DFT results

When the reaction N-H* + MoCl5 → N-MoCl4* + HCl at a full inhibitor layer of pivalic acid (bound by tBuCOOH + NH2* → C5H9O2* + NH3; 3.4 per nm²), less one molecule per cell, on amorphous Si3N4 with 4.3×10¹⁴ cm⁻² NH2 and 4.3×10¹⁴ cm⁻² NH (lateral cell area 1.16 nm², under 10 Pa of gas) is calculated with transition-state theory on r2SCAN+rVV10 (remark: not checked against measurements; from a constrained structure, not a true saddle; its edge-sharing tetrahedra may be unusually reactive; one patch of a glass that a learned potential made; the slab has a lower form; the true top may be higher; with estimated vibrations), the log₁₀ of the net reaction rate per surface site (s⁻¹) at 250 °C, side reactions ignored is 2.4, the log₁₀ of the net reaction rate per surface site (s⁻¹) at 400 °C, side reactions ignored is 2.3 and the log₁₀ of the net reaction rate per surface site (s⁻¹) at 550 °C, side reactions ignored is 2.0.
We ran transition-state theory on rev-vdW-DF2//r2SCAN+rVV10 on the reaction Ru(tmm)(CO)3 → C7H5O3Ru* + H* (by C-H scission; Ru(tmm)(CO)3 = tricarbonyl(trimethylenemethane)ruthenium) at a full inhibitor layer of isopropanol (bound by iPrOH → C3H7O* + ½ H2; 3.8 per nm²) on bare Ru(0001) (1.57 nm² cell, gas at 10 Pa) (remark: not checked against measurements; assumes that the H is carried off; with estimated vibrations) and found that its log₁₀ of the net reaction rate per surface site (s⁻¹) at 150 °C, side reactions ignored is -9.0, its log₁₀ of the net reaction rate per surface site (s⁻¹) at 250 °C, side reactions ignored is -7.5 and its log₁₀ of the net reaction rate per surface site (s⁻¹) at 350 °C, side reactions ignored is -6.5.
We ran transition-state theory on HSE06-D3(BJ)//r2SCAN+rVV10 on the reaction O-H* + IiPr → O* and (IiPr·H)* (IiPr = 1,3-diisopropylimidazol-2-ylidene) on amorphous SiO2 with 4.1 OH/nm² (lateral cell area 1.45 nm², under 10 Pa of gas) (remark: r2SCAN+rVV10 missed its lab check on sticking probabilities; no saddle was found; one patch of a glass that a learned potential made; the product can fall back, so it assumes a further step that takes 1 s; the reference surface relaxed to a lower form; the slab has a lower form) and found that its log₁₀ of the net reaction rate per surface site (s⁻¹) at 150 °C, side reactions ignored is 4.3, its log₁₀ of the net reaction rate per surface site (s⁻¹) at 250 °C, side reactions ignored is 4.3, its log₁₀ of the net reaction rate per surface site (s⁻¹) at 350 °C, side reactions ignored is 3.9 and its log₁₀ of the net reaction rate per surface site (s⁻¹) at 450 °C, side reactions ignored is 1.5.
We ran transition-state theory on optB88-vdW//r2SCAN+rVV10 on the reaction Hf(NEtMe)4 → Hf(NEtMe)3* + NEtMe* (Hf(NEtMe)4 = tetrakis(ethylmethylamido)hafnium) on bare amorphous Al2O3 (1.11 nm² cell, gas at 10 Pa) (remark: r2SCAN+rVV10 missed its lab check on sticking probabilities; an unconfirmed saddle; crowded by its periodic images; includes a rearrangement of the surface; one patch of a glass that a learned potential made; the product can fall back, so it assumes a further step that takes 1 s; with estimated vibrations) and found that its log₁₀ of the net reaction rate per surface site (s⁻¹) at 150 °C, side reactions ignored is -11.4, its log₁₀ of the net reaction rate per surface site (s⁻¹) at 250 °C, side reactions ignored is -9.0, its log₁₀ of the net reaction rate per surface site (s⁻¹) at 350 °C, side reactions ignored is -7.3 and its log₁₀ of the net reaction rate per surface site (s⁻¹) at 450 °C, side reactions ignored is -6.1.
We ran transition-state theory on rev-vdW-DF2//r2SCAN+rVV10 on the reaction Hf(NEtMe)4 → HfC12H32N4(H)* (in which the surface's O-H bond parts, with what it took from the surface in brackets; Hf(NEtMe)4 = tetrakis(ethylmethylamido)hafnium) at a full inhibitor layer of bis(dimethylamino)dimethylsilane (bound by SiMe2(NMe2)2 + H* → SiC4H12N* + C2H7N; 1.7 per nm²), less one molecule per cell, on amorphous HfO2 with 6.7 OH/nm² (lateral cell area 1.19 nm², under 10 Pa of gas) (remark: not checked against measurements; a product has no bond to the surface, and might desorb; crowded by its periodic images; one patch of a glass that a learned potential made; the product can fall back, so it assumes a further step that takes 1 s; with estimated vibrations) and found that its log₁₀ of the net reaction rate per surface site (s⁻¹) at 150 °C, side reactions ignored is -5.1, its log₁₀ of the net reaction rate per surface site (s⁻¹) at 250 °C, side reactions ignored is -8.0 and its log₁₀ of the net reaction rate per surface site (s⁻¹) at 350 °C, side reactions ignored is -10.0.
When the reaction Mo(MeCp)(CO)2(NO) → O* + C8H7MoNO2* (Mo(MeCp)(CO)2(NO) = dicarbonyl(methylcyclopentadienyl)(nitrosyl)molybdenum) at a full inhibitor layer of bis(dimethylamino)dimethylsilane (bound by SiMe2(NMe2)2 → SiC4H12N* + C2H6N*; 1.3 per nm²) on clean W(110) surface (lateral cell area 1.48 nm², under 10 Pa of gas) is calculated with transition-state theory on rev-vdW-DF2//r2SCAN+rVV10 (remark: not checked against measurements; a spectator ligand has slipped on or left its metal; an unconfirmed saddle; the inhibitors move aside, over an unknown barrier; with estimated vibrations), the log₁₀ of the net reaction rate per surface site (s⁻¹) at 150 °C, side reactions ignored is -1.3, the log₁₀ of the net reaction rate per surface site (s⁻¹) at 250 °C, side reactions ignored is -2.1 and the log₁₀ of the net reaction rate per surface site (s⁻¹) at 350 °C, side reactions ignored is -2.5.